Simulation summary

orthorhombic copper metagermanate (Pmma), +1% (001) biaxial strain by optB86b-vdW+U (remark: not the ground state) => total magnetic moment per atom 0.20 μB/atom
HgNi (Pm-3m) by PET-MAD-S 1.6 (machine-learned potential) (remark: without LO-TO splitting) => top zone-centre optical mode 175 cm⁻¹
monoclinic Mg2 O5 Zn3 (Cm) by BEEF-vdW => electron band mass 0.26 m_0
monoclinic O3 Sn1 Ti1 (P2<sub>1</sub>/m), +1.2% (010) biaxial strain by HSE06 => calculated E<sub>g</sub>^dir 3.261 eV